At the DFT-r2SCAN level, MnLiKS2 (I-4m2, No. 119) shows an EFG V_zz (K) of -0.08 ×10²¹ V/m², a K-site field-gradient asymmetry parameter of 0.04, an absolute value of the nuclear quadrupole coupling constant of potassium of 0.116 MHz, a highest NQR transition frequency for K of 0.058 MHz, an EFG V_zz (Li) of -0.007 ×10²¹ V/m² and a Li-site field-gradient asymmetry parameter of 0.02.